Computed values

Q: What does PBE give for CrO6RbV (Imma) (pressurized to 6 GPa)?
A: The calculated smallest direct gap is 1.052 eV.